Computed values

Q: What does r2SCAN+U give for LiVP2O7 (space group P21)?
A: The formation energy is -2.6 eV/atom.

Q: What does DFT-r2SCAN give for ZnMnTi2O6 (space group R3)?
A: The formation energy is -2.7 eV/atom.

Q: What does DFT-HSE06 give for high-pressure clinoenstatite (magnesium metasilicate)?
A: The formation energy is -2.9 eV/atom.
Measurements on MgSiO3 (enstatite, Pbca) find a formation enthalpy of -1550 kJ/mol (298 K).

Q: What does DFT-PBE give for Cs2CrO4 (space group Cmcm) (no spin)?
A: The formation energy is -2.0 eV/atom.
In experiments on Cs2CrO4 (orthorhombic, Pnma), the formation enthalpy is -1429 kJ/mol, or -2.116 eV/atom.